ordered Rh2NiAl0.5In2.5 in I4/mmm | MACE-MPA-0 (machine-learned potential) | elastic constant C44: 70.79 GPa | polycrystalline Poisson's ratio ν (Hill average): 0.353 | isotropic aggregate VP: 4.522 km/s | vt (polycrystal): 2.157 km/s | Debye temperature ΘD from the average sound velocity: 286.7 K
ordered Mg0.5Zn0.5IrGa in P-3m1 | PET-MAD-S 1.6 (machine-learned potential) | elastic constant C44: 53.07 GPa | polycrystalline Poisson's ratio ν (Hill average): 0.337 | isotropic aggregate VP: 4.266 km/s | vt (polycrystal): 2.116 km/s | Debye temperature ΘD from the average sound velocity: 291.2 K
CaZn3Ga in I4mm | PET-OMat-S (machine-learned potential) | elastic constant C44: 22.20 GPa | polycrystalline Poisson's ratio ν (Hill average): 0.341 | isotropic aggregate VP: 3.966 km/s | vt (polycrystal): 1.950 km/s | Debye temperature ΘD from the average sound velocity: 242.3 K
AsBaCu in P-6m2 | PET-OMat-S (machine-learned potential) | elastic constant C44: 24.33 GPa | polycrystalline Poisson's ratio ν (Hill average): 0.250 | isotropic aggregate VP: 3.915 km/s | vt (polycrystal): 2.260 km/s | Debye temperature ΘD from the average sound velocity: 253.4 K
MgNa2SnTe4 in I-4 | DFT-PBEsol | elastic constant C44: 7.43 GPa
Ti3CuAl2 in P4/mmm | EAM (force field) | elastic constant C44: 39.65 GPa | polycrystalline Poisson's ratio ν (Hill average): 0.348 | isotropic aggregate VP: 5.182 km/s | vt (polycrystal): 2.504 km/s | Debye temperature ΘD from the average sound velocity: 329.4 K
ordered Ga0.5Al0.5Bi in I-42d | PET-OMat-S (machine-learned potential) | elastic constant C44: 27.00 GPa | polycrystalline Poisson's ratio ν (Hill average): 0.253 | isotropic aggregate VP: 3.160 km/s | vt (polycrystal): 1.816 km/s | Debye temperature ΘD from the average sound velocity: 185.8 K
Ca6S6Se2Sn in Fm-3m | rev-vdW-DF2 | elastic constant C44: 27.29 GPa | polycrystalline Poisson's ratio ν (Hill average): 0.225 | isotropic aggregate VP: 5.485 km/s | vt (polycrystal): 3.268 km/s | Debye temperature ΘD from the average sound velocity: 366.6 K